Calculated properties

1. GaS in R-3m, no. 166: a calculation of effective masses (r2SCAN on HSE06+D3's structure, without spin-orbit coupling) splitting between the spin-up and spin-down conduction band minima 0.00 eV, energy separation to the next conduction band at the CBM 0.98 eV, smallest energy separation to the next band among states near the valence band maximum 1.62 eV, hole effective mass in the lightest direction 0.19 m_0, largest principal effective mass of holes 1.92 m_0, absolute VBM offset between spin channels 0.00 eV
2. Ba3P6O6N8 in P-3, no. 147: a calculation of effective masses (r2SCAN on HSE06's structure, without spin-orbit coupling) splitting between the spin-up and spin-down conduction band minima 0.00 eV, energy separation to the next conduction band at the CBM 0.70 eV, smallest energy separation to the next band among states near the valence band maximum 0.80 eV, hole effective mass in the lightest direction 0.91 m_0, absolute VBM offset between spin channels 0.00 eV, VB1–VB2 splitting at the VBM 1.01 eV
3. HfC2N4 in Pbcn, no. 60: a calculation of effective masses (r2SCAN on HSE06's structure, without spin-orbit coupling) splitting between the spin-up and spin-down conduction band minima 0.00 eV, energy separation to the next conduction band at the CBM 0.46 eV, smallest energy separation to the next band among states near the valence band maximum 0.06 eV, hole effective mass in the lightest direction 0.65 m_0, largest principal effective mass of holes 6.41 m_0, absolute VBM offset between spin channels 0.00 eV
4. SnHf3O8 in P2, no. 3: a calculation of effective masses (r2SCAN on HSE06's structure, without spin-orbit coupling) splitting between the spin-up and spin-down conduction band minima 0.00 eV, energy separation to the next conduction band at the CBM 1.12 eV, smallest energy separation to the next band among states near the valence band maximum 0.02 eV, hole effective mass in the lightest direction 2.01 m_0, largest principal effective mass of holes 6.39 m_0, absolute VBM offset between spin channels 0.00 eV